{"formula": "α-cristobalite SiO2(101) slab bearing 4.9 single silanols (≡Si-OH) per square nanometer of surface", "case": "band of the Hf-O stretch of O bonded to Hf and La (mixed with the motion of the slab's own bonds; one mode per cell) at the reacting site after the step La-O-H* + Hf(NMe2)4 → La-O-Hf(NMe2)3* + HNMe2 (earlier: LaCp3 binds at O-H and loses Cp as CpH, then H2O replaces the grafted group's Cp with OH, releasing CpH (twice)), A_cell = 1.6 nm²", "xc": "r²SCAN+rVV10", "remark": "such values missed their lab check in r2SCAN+rVV10; other bonds also changed, which the equation doesn't show; the product may have lower forms; less sure, as it couples to atoms that were held", "harmonic normal-mode frequency [cm-1]": 731, "harmonic frequency with H replaced by D [cm-1]": 730}